Simulation summary

| Formula | Space group | Functional | Remark | Calculated band gap [eV] |
|---|---|---|---|---|
| monoclinic NdCrOS₂ | C2/m | DFT (r2SCAN) | 4f levels left out | 0.66 |